According to vdW-DF2, trisilylamine adsorbed on bare TiN(111), ending in Ti (molecular adsorption, coverage 1.08 nm⁻²) (remark: may include a change of the slab's magnetic state; at best metastable, as a reacted form is lower in r2SCAN+rVV10) has a shortest bond from adsorbate N to surface Ti of 2.13 Å.